| formula | case | functional | remark | NQCC C_Q for ¹⁷O [MHz] |
|---|---|---|---|---|
| amorphous InGaZnO4 generated with a cooling rate of 270 K/ps | O atom (bonded to 1 Ga and 3 Zn; 3.07 Å from the defect) at an O vacancy (charge 0; the missing O was bonded to 2 In and 2 Zn; nearest metals Zn at 1.7 Å, In at 1.9 Å, In at 2.1 Å, Zn at 2.6 Å and Zn at 3.2 Å) | LAK on r2SCAN geometries | such values missed their lab check; a learned potential made the glass | -1.56 |